DFT results

We ran PBEsol on intermetallic Co5Ni4Ag3 (Cm) and found that its near-Fermi-level density of states (DOS, window half-width ≈ 0.4 eV) is 1.110 states/eV per atom, its spin polarisation of the electronic states near the Fermi level is -66.94 % and its largest local magnetic moment (spin contribution) is 1.740 μB.
When a germanium substitutional on tin (3-fold site) in intermetallic Sr3Zn2Sn4 (C2/m) (sublattice concentration 1/12) is calculated with PBEsol, the near-Fermi-level density of states (DOS, window half-width ≈ 0.4 eV) is 0.282 states/eV per atom.
We ran HISS on a sodium substitutional on tin in A15 Mo3Sn (Pm-3n) (sublattice concentration 1/8) and found that its near-Fermi-level density of states (DOS, window half-width ≈ 0.4 eV) is 0.426 states/eV per atom.
When a neutral C interstitial in MgAu6Zn5 (C2/m) (24-atom cell) is calculated with r²SCAN+SOC, the near-Fermi-level density of states (DOS, window half-width ≈ 0.4 eV) is 0.263 states/eV per atom.
When strontium titanium manganese selenide (Sr2TiMnSe6) (P-3m1) is calculated with TM, the near-Fermi-level density of states (DOS, window half-width ≈ 0.4 eV) is 0.366 states/eV per atom, the spin polarisation of the electronic states near the Fermi level is 0.32 % and the largest local magnetic moment (spin contribution) is 2.715 μB.
We ran mBEEF on Ge2Si2C (Cm) and found that its near-Fermi-level density of states (DOS, window half-width ≈ 0.4 eV) is 0.028 states/eV per atom.
When a tin substitutional on aluminum in cobalt aluminum silicide (Co3Al3Si4) (Im-3m) (sublattice concentration 1/12) is calculated with LDA, the near-Fermi-level density of states (DOS, window half-width ≈ 0.4 eV) is 0.293 states/eV per atom.
We ran PBEsol on a carbon substitutional on nitrogen in titanium nitride (Ti4N) (Cmmm) (sublattice concentration 1/6) and found that its near-Fermi-level density of states (DOS, window half-width ≈ 0.4 eV) is 0.949 states/eV per atom.
When ScAg3Zn2 (P63/mmc) is calculated with HSE06, the near-Fermi-level density of states (DOS, window half-width ≈ 0.4 eV) is 0.410 states/eV per atom.
We ran TM on intermetallic Ti2MoAl8Ni (P3m1) and found that its near-Fermi-level density of states (DOS, window half-width ≈ 0.4 eV) is 0.590 states/eV per atom.
We ran HSE06 on a sulfur substitutional on oxygen in barium lanthanum rhodium oxide (Ba2LaRhO6) (Fm-3m) (sublattice concentration 1/18) and found that its near-Fermi-level density of states (DOS, window half-width ≈ 0.4 eV) is 0.007 states/eV per atom, its net μ_spin per cell is 6 μB and its largest local magnetic moment (spin contribution) is 1.107 μB.
When a neutral F interstitial in W2Re2SSe7 (P1) (24-atom cell) is calculated with LDA, the near-Fermi-level density of states (DOS, window half-width ≈ 0.4 eV) is 0.325 states/eV per atom.
When a neutral Ga interstitial in Ba2Mg2Ga (C2/c) (40-atom cell) is calculated with HSE06, the near-Fermi-level density of states (DOS, window half-width ≈ 0.4 eV) is 0.523 states/eV per atom.
When AlB2-type MgB2 is calculated with r²SCAN+SOC, the near-Fermi-level density of states (DOS, window half-width ≈ 0.4 eV) is 0.206 states/eV per atom.
When a neutral nitrogen interstitial defect in intermetallic Pt2Cu3 (Pm) (30 atoms/cell) is calculated with SG4, the near-Fermi-level density of states (DOS, window half-width ≈ 0.4 eV) is 0.573 states/eV per atom.
We ran LDA on a silicon substitutional on carbon (next to 3 Ta and 3 Ti) in titanium tantalum aluminum carbide (TiTa5Al2C4) (P-3m1) (25% Si doping) and found that its near-Fermi-level density of states (DOS, window half-width ≈ 0.4 eV) is 0.387 states/eV per atom.